At the r²SCAN+rVV10 level, benzaldehyde adsorbed on amorphous Si2N2O with 1.7 NH2, 3.4 OH and 3.4 NH per nm² (undissociated, 0.85 molecules/nm²) (remark: one small patch, and a learned potential made the glass; the surface is metastable, as it has a lower form) shows a Bader net charge on the adsorbed molecule or its fragments of 0.03 e and an E_vac(after adsorption) − E_vac(before adsorption) of -0.43 eV.
According to r²SCAN+rVV10, SiH2(NHtBu)2 adsorbed on bare Ir(111) (undissociated, 0.63 molecules/nm²) (remark: at best metastable, as a reacted form is lower in r2SCAN+rVV10) has a Bader net charge on the adsorbed molecule or its fragments of 0.06 e and a work function change upon adsorption of -0.41 eV.
According to rev-vdW-DF2, Al(hfac)(CH3) adsorbed on Rh(111) (hfac: hexafluoroacetylacetonate) has a net adsorbate charge (Bader partitioning of the electron density) of -0.10 e, a work function change upon adsorption at one adsorbate per 1.57 nm² of 0.04 eV and a highest adsorbate normal-mode frequency (harmonic approximation) of 3055 1/cm.
At the rev-vdW-DF2 level, HCO on F-precovered Mo(110) (7.1 F/nm²) (1.12 nm² surface supercell) (remark: the layer rearranges into a higher form than its reference, and a lower one may exist) shows a net adsorbate charge (Bader partitioning of the electron density) of -1.06 e, an adsorption-induced work function change of -0.16 eV and a highest adsorbate normal-mode frequency (harmonic approximation) of 2968 1/cm.
According to rev-vdW-DF2, adsorbed CH3CH2CHC on Co/Si-terminated CoSi2(110) has a net adsorbate charge (Bader partitioning of the electron density) of -1.24 e, a work function change upon adsorption at one adsorbate per 1.21 nm² of -0.47 eV and a highest adsorbate normal-mode frequency (harmonic approximation) of 3014 1/cm.
At the r²SCAN+rVV10 level, NH3 at the α-quartz SiO2(0001) surface, F density 9.7 per nm² (undissociated, 0.70 molecules/nm²) shows a Bader net charge on the adsorbed molecule or its fragments of 0.08 e and an E_vac(after adsorption) − E_vac(before adsorption) of -0.88 eV.
At the rev-vdW-DF2 level, Al(CH3CH(CH2)CH3) adsorbed on Al-terminated Al3Ta(110) shows a net adsorbate charge (Bader partitioning of the electron density) of 0.23 e, a work function change upon adsorption at one adsorbate per 1.4 nm² of -0.11 eV and a highest adsorbate normal-mode frequency (harmonic approximation) of 3004 1/cm.
At the r²SCAN+rVV10 level, RuCp2 adsorbed on θ-TaN(0001), with a full layer of NH in the places of the next N (undissociated, 1.12 molecules/nm²) (remark: an idealized termination) shows a Bader net charge on the adsorbed molecule or its fragments of -0.01 e and a work function change upon adsorption of -0.05 eV.
According to rev-vdW-DF2, SiH3SiH adsorbed on the Si-terminated (112) surface of tetragonal MoSi2 has a net adsorbate charge (Bader partitioning of the electron density) of 0.15 e, a work function change upon adsorption at one adsorbate per 1.24 nm² of 0.00 eV and a highest adsorbate normal-mode frequency (harmonic approximation) of 2151 1/cm.
According to r²SCAN+rVV10, hexafluoroacetylacetone (enol) adsorbed on 4H-SiC(0001), with one OH on each top Si atom (undissociated, 1.02 molecules/nm²) (remark: an idealized termination) has a Bader net charge on the adsorbed molecule or its fragments of -0.01 e and an E_vac(after adsorption) − E_vac(before adsorption) of 0.04 eV.
At the r²SCAN+rVV10 level, ZrCl4 on aminated m-HfO2(001) with 3.8 nm⁻² of bridging NH2 and 3.8 nm⁻² of bridging OH (undissociated, 0.95 molecules/nm²) (remark: the surface is metastable, as it has a lower form) shows a Bader net charge on the adsorbed molecule or its fragments of -0.14 e and an E_vac(after adsorption) − E_vac(before adsorption) of 1.42 eV.
According to r²SCAN+rVV10, iPrOH adsorbed on bare anatase TiO2(101) (undissociated, 0.86 molecules/nm²) has a Bader net charge on the adsorbed molecule or its fragments of 0.07 e and an E_vac(after adsorption) − E_vac(before adsorption) of -0.70 eV.
At the rev-vdW-DF2 level, Al(C2H5)Br/γ-TiAl(110) (Al-terminated) shows a net adsorbate charge (Bader partitioning of the electron density) of -0.58 e, a work function change upon adsorption at one adsorbate per 1.37 nm² of 0.16 eV and a highest adsorbate normal-mode frequency (harmonic approximation) of 2982 1/cm.
At the rev-vdW-DF2 level, surface-bound Ru(CH3NC(CH2)NCH3) on ruthenium (10-11) shows a net adsorbate charge (Bader partitioning of the electron density) of -0.49 e, a work function change upon adsorption at one adsorbate per 0.93 nm² of -1.09 eV and a highest adsorbate normal-mode frequency (harmonic approximation) of 3112 1/cm.
According to r²SCAN+rVV10, HNMe2 adsorbed on bare β-Mo2N(001) (undissociated, 0.69 molecules/nm²) (remark: the surface is metastable, as it has a lower form) has a Bader net charge on the adsorbed molecule or its fragments of 0.02 e and a work function change upon adsorption of -0.58 eV.
According to r²SCAN+rVV10, HfCl4/Ti(0001), clean surface (undissociated, 0.84 molecules/nm²) (remark: may include a change of the slab's magnetic state; the slab's magnetism is unchecked; the slab's magnetism is probably much exaggerated; at best metastable, as a reacted form is lower in r2SCAN+rVV10; some Bader basins are ill defined) has a Bader net charge on the adsorbed molecule or its fragments of -2.13 e.